Computed values

When Sr3MoN4 in Pbca is calculated with HSE06, the calculated band gap is 3.28 eV.
We ran HSE06 on Na2Ge(OH)6 in P-3, No. 147 and found that its calculated band gap is 6.15 eV.